Calculated properties

* Er-Ni-Pb compound Er<sub>5</sub>NiPb<sub>3</sub> (space group P6<sub>3</sub>/mcm): r2SCAN meta-GGA volume 25.9 Å³ per atom